First-principles data

At the LDA level, a thin film exposing the (110) face of Cu8Sb (about 11 Å thick, with silver in place of the outermost copper) shows a DOS within ~0.2 eV of EF of 0.333 states/eV per atom.